HSE06 hybrid DFT run on ferroelectric orthorhombic HfO2, Si_Hf–Al_Hf complex, charge 0, spin 1/2, about C1 symmetry, nucleus: Hf with 7 O at 2.04 to 2.25 Å, 2.25 Å from the atom with the most spin (remark: a lower, rearranged state exists; the electron may be partly the host's own; the isotropic part lacks core polarization) finished: principal ¹⁷⁷Hf hyperfine value (smallest in size) = -12.9 MHz, principal ¹⁷⁷Hf hyperfine value (middle in size) = -13.3 MHz, principal ¹⁷⁷Hf hyperfine value (largest in size) = -14.7 MHz